compound	functional	remark	minimum adatom–Al distance at the TS of the lowest-barrier hop [Å]	height above the topmost atom of the clean surface at the saddle point of the lowest-barrier hop [Å]	magnitude of the Hirshfeld atomic spin population N↑ − N↓ of the adatom at the easiest hop's saddle point [μB]
isolated Co adatom on Al(111) with 25% In in the top layer	r²SCAN+rVV10	functionals disagree on its spin; the added element's arrangement is assumed	2.31	0.45	1.86